Formula; Space group; Case; Method; Work function φ [eV]
tetragonal GaZn₂Y₃; P4/mmm; (110) facet, 5.0 Å slab; GGA-PBEsol; 3.42
CaCu2Ge; P63/mmc; (10-10) surface, 10.7 Å film; HSEsol; 3.31
orthorhombic ZnRh₂Y₂; Immm; (010) facet, 11.6 Å slab; HSE03; 3.36
tetragonal Pt₄Co; I4/m; (110) facet, 4.3 Å slab; r²SCAN; 5.52
monoclinic Ir₅Mo; C2/m; (010) facet, 5.8 Å slab; HSE06; 5.14
La₂Mg₆Ge₃; -; slab model of the (101̄0) surface, approximately 7 Å thick, indexed in the ordered unit cell, with Si on the outermost Ge sites; r²SCAN; 3.69
hexagonal ScTe (scandium monotelluride); P6₃/mmc; (112̄0) facet, 6.1 Å slab; HSE06; 3.23
orthorhombic ordered CdS₀.₅Se₀.₅; Pmmn; (100) facet, 9.7 Å slab; r²SCAN+rVV10; 5.14